Simulation summary

According to r2SCAN, orthorhombic SrAg2ZnSn [Imm2] has a modulus of rigidity of 18.8 GPa, a Young's modulus of 50.8 GPa, a ν of 0.36, a D_calc of 6.91 g/cm3, a modulus of hydrostatic compression of 58.2 GPa and a universal anisotropy index A^U of 0.92.
According to r2SCAN, monoclinic CaZn4Ge2 [P2/m] has a modulus of rigidity of 29.8 GPa, a Young's modulus of 78.6 GPa, a ν of 0.32, a D_calc of 5.99 g/cm3, a modulus of hydrostatic compression of 72.0 GPa and a universal anisotropy index A^U of 1.7.